formula  case  functional  remark  result
rock salt Al0.75Sc0.25N with compensating vacancies on 4.17% of the cation sites and compensating vacancies on 4.17% of the N sites  stress-free, one quasi-random Al34Sc12N46 cell  GGA-PBEsol  the same calculation in HSE06 missed its lab check  computed bandgap energy (counting any defect levels) 1.6 eV
wurtzite ZnO  Zn-site Sb (SbZn), charge +3, no free-carrier scattering, 1e20 defects/cm³  r2SCAN + T-matrix and Boltzmann transport  this method missed its lab check on dopants that give free carriers; the defect's scattering is probably a little low; the change in the bonds probably reaches beyond the atoms calculated; the longest shear waves are probably too slow  average rate of phonon scattering by defects at 0.5 THz from bond-stiffness changes alone 0.53 ns⁻¹; average rate of phonon scattering by defects at 1 THz from bond-stiffness changes alone 6.6 ns⁻¹
SnS-structured monolayer SnTe  at +4% biaxial strain, relaxed from a polar start  DFT-LDA  not checked against measurements  2D normal stress along the armchair axis (tension positive, compression negative) 1.82 N/m; zigzag 2D stress σ_zig (positive = tensile) 2.32 N/m
hydroxylated α-cristobalite SiO₂(101) (single silanols, 4.9 OH/nm²)  O atom (in C7H12HfNO; bonded to H and Hf; accepting an H bond from O, donating an H bond to O) of the adsorbed product of the step O-Hf(C5H5)(NMe2)2* + H2O → O-Hf(C5H5)(NMe2)(OH)* + HNMe2 (earlier: HfCp(NMe2)3 binds at O-H and loses NMe2 as HNMe2), coverage 0.61 per nm²  r2SCAN ΔSCF on r2SCAN+rVV10 geometries  its lab check passed, but had no case like this; the product may have lower forms  oxygen 1s ionisation energy referred to the adsorbate-free surface's vacuum level after calibration against a single measured line 537.29 eV; O 1s chemical shift referenced to the substrate's own O 1s line -0.68 eV; initial-state O 1s chemical shift referenced to the substrate signal -0.32 eV; core-hole screening contribution to the O 1s BE shift relative to the substrate signal -0.36 eV
bare (110)-oriented tungsten surface  Si atom (in H7NSi3; bonded to 2 H and N, and to 2 W of the surface; Si-N 1.82 Å, Si-surface W 2.53 to 2.65 Å) of reacted trisilylamine (split into H8NSi3 (on W) and H (on W)), coverage 0.88 per nm²  RPBE ΔSCF on r2SCAN+rVV10 geometries  not checked against measurements; other products may be lower  shift in Si 2p3/2 binding energy from that of Si bonded to 3 H and N in SiH₃(NSi₂H₆) vapor, after adding the surface's pre-adsorption work function -1.82 eV
a-InGaO (In:Ga = 1:5)  Ga atom (bonded to 4 O; 3.86 Å from the defect) at interstitial H (charge +1; as a hydroxyl; nearest metals In at 2.4 Å, Ga at 2.5 Å, In at 2.6 Å, Ga at 3.0 Å and Ga at 3.4 Å)  HSE06 on r2SCAN geometries  such values missed their lab check; a learned potential made the glass  ⁷¹Ga quadrupolar coupling constant C_Q -14.1 MHz
gas-phase dissociation MgCp(NCO) → MgCp + NCO  -  B2GP-PLYP-D3(BJ)//ωB97X-D3(BJ)  not checked against measurements  ΔE_diss(0 K) 4.97 eV
an isolated pair of neutral Rh and Ag atoms  lowest electronic state found, head-on collision, by centre-of-mass energy  scalar-relativistic r2SCAN  not checked against measurements  distance of closest approach at 1 eV 1.977 Å; distance of closest approach at 3 eV 1.874 Å; distance of closest approach at 10 eV 1.676 Å; distance of closest approach at 30 eV 1.445 Å; distance of closest approach at 100 eV 1.174 Å; distance of closest approach at 300 eV 0.929 Å
F_O in a-InGaZnO₄ (cooling rate 3 K/ps)  Fermi level at the conduction band minimum, against ½F2 and ½O2  r2SCAN meta-GGA  a learned potential made the glass; not checked against measurements; some sites trap no further electrons  standard deviation of the formation energy over sites, charge state +1 0.42 eV
shorted FeCAP made of (001)-oriented Pca21 Hf₀.₅Zr₀.₅O₂ and W(110) electrodes  8 cation planes thick, ordered alloy, at -2% biaxial strain, bcc W strained to fit the film, abrupt single-domain model, polarization counted from cubic fluorite, planes counted from the interface that the polarization points away from  r2SCAN+rVV10  not checked against measurements  cation–anion polar displacement along the film normal in cation plane 2 0.30 Å; cation–anion polar displacement along the film normal in cation plane 3 0.31 Å; cation–anion polar displacement along the film normal in cation plane 4 0.32 Å; cation–anion polar displacement along the film normal in cation plane 5 0.32 Å; cation–anion polar displacement along the film normal in cation plane 6 0.32 Å; cation–anion polar displacement along the film normal in cation plane 7 0.32 Å
the second transition state in the aqueous cleavage of the Si-C bond of Si(CH2SiH3)2F-CH2SiH3 (a cluster model of SiC or SiCO) by F⁻  3 further explicit waters, etchant at 1 mol/L, associative path; at this point: Si-C breaks and 2 H transfers  ωB97M-V/SMD//B3LYP-D4  -  Si-C Wiberg bond order (bond to the leaving group) 0.13; IAO partial charge of the central Si 1.77 e; q_IAO(leaving C) -1.20 e
wurtzite AlN with Ca on 16.7% of the cation sites and V on 8.33% of the cation sites  stress-free, one quasi-random Al36Ca8V4N48 cell, uniform polarization reversal through the layered hexagonal structure  GGA-PBEsol  the same calculation in r2SCAN+rVV10 missed its lab check; real films switch at far lower fields  Ec,int from the path's maximum slope, forward direction 22.7 MV/cm; Ec,int from the path's maximum slope, backward direction 22.0 MV/cm